Simulation summary

Compound	System	Functional	Remark	Result
asymmetric 41.0° grain boundary (1 -11 7)/(3 -3 1) (Σ57) in CsCl-type NiAl	-	r2SCAN + Landauer transport	this method missed its lab check on pure metals' clean boundaries; a form of nearly equal energy has another resistance	specific resistance 1.03 fΩ m²; mean electron reflection probability (incident from the (1 -11 7) grain) 51.0 %; mean electron reflection probability (incident from the (3 -3 1) grain) 52.0 %; Landauer conductance per area 0.5009 ×10¹⁵ S/m²
(1 1 10)[1-10] symmetric tilt GB in C11b-structure WSi2	-	LAK + Landauer transport	the same calculation in r2SCAN missed its lab check on pure metals' clean boundaries; sensitive to the cell, as the crystal has few channels	specific resistance 9.44 fΩ m²; mean electron reflection probability 56.8 %; Landauer conductance per area 0.06020 ×10¹⁵ S/m²
Σ13 (431)[-111] symmetric tilt grain boundary in L12 Al3Sc	-	LAK + Landauer transport	the same calculation in r2SCAN missed its lab check on pure metals' clean boundaries	specific resistance 1.81 fΩ m²; mean electron reflection probability 50.7 %; Landauer conductance per area 0.2795 ×10¹⁵ S/m²
symmetric Σ11(332) grain boundary with a [1-10] tilt axis in fcc Au	-	PBEsol + Landauer transport	the same calculation in r2SCAN missed its lab check	specific resistance 0.260 fΩ m²; mean electron reflection probability 18.2 %; Landauer conductance per area 0.6990 ×10¹⁵ S/m²
the (11-22)[1-100] symmetric tilt grain boundary in AlB2-type TiB2	-	PBEsol + Landauer transport	the same calculation in r2SCAN missed its lab check on pure metals' clean boundaries	specific resistance 4.34 fΩ m²; mean electron reflection probability 58.3 %; Landauer conductance per area 0.1342 ×10¹⁵ S/m²
fcc Rh(111) / δ-Ni2Si(010) junction	bottom layer named first, 11:2 surface-cell coincidence, residual strain ≤ 1.7%, close-packed rows at 1° to those of the preceding crystal	r2SCAN + Landauer transport	this method missed its lab check on sharp joins of pure metals; an idealized interface; it has moments that may be an artifact	specific resistance 1.09 fΩ m²; mean electron reflection probability (incident from the lower Rh) 78.0 %; mean electron reflection probability (incident from the upper Ni2Si) 27.9 %; Landauer conductance per area 0.4875 ×10¹⁵ S/m²
(111)-oriented fcc Cu/fcc Ir bimetallic interface	listed from the bottom up, coherent, strained by up to 3.8%, close-packed rows parallel	LAK + Landauer transport	the same calculation in r2SCAN missed its lab check; an idealized interface	specific resistance 0.442 fΩ m²; mean electron reflection probability (incident from the lower Cu) 21.0 %; mean electron reflection probability (incident from the upper Ir) 56.1 %; Landauer conductance per area 0.8720 ×10¹⁵ S/m²
Al(111) (A1)/IrAl(110) (CsCl prototype) heterojunction	bottom-to-top order, commensurate at 13:7 surface unit cells, ≤1.1% strain, close-packed directions aligned	r2SCAN + Landauer transport	this method missed its lab check on sharp joins of pure metals; an idealized interface	specific resistance 3.76 fΩ m²; mean electron reflection probability (incident from the lower Al) 87.7 %; mean electron reflection probability (incident from the upper IrAl) 42.1 %; Landauer conductance per area 0.1726 ×10¹⁵ S/m²